Calculated properties

| compound | space group | theory | computed smallest valence-to-conduction band separation at the same k-point [eV] | lab value |
|---|---|---|---|---|
| AlF3 | Pm-3m | r²SCAN | 9.45 | AlF3 (R-3c): band gap = 11.0 eV (approximate value) |
| NbNaSe2 | P63/mmc | HSE06 | 1.47 | - |
| H3IO2 | P1 | r2SCAN+D4 | 1.62 | - |
| Li2SiAs2 | P-4m2 | HSE06 | 0.51 | - |